Computed values

r2SCAN with HSE06 band edges predicts that molybdenum at an interstitial site in YAG (Al5Y3O12) (remark: a lower state may be missing; less sure for a partly filled d or f shell; an unsure finite-size correction; the host's gap may be too narrow) has a (+5/+4) transition level above the valence band of 1.47 eV, a (+5/+4) transition level below the conduction band of 4.78 eV, a (+4/+3) transition level above the valence band of 2.68 eV, a (+4/+3) transition level below the conduction band of 3.57 eV, a (+3/+2) triple donor level above the valence band of 4.01 eV and a (+3/+2) triple donor level below the conduction band of 2.25 eV.

HSE06 gives interstitial Co in zinc-blende BP (F-43m) (remark: a lower state may be missing; less sure for a partly filled d or f shell; this method missed its lab check) a (+1/0) donor level above the valence band of 1.16 eV and a donor ionization energy (+1/0) of 0.80 eV.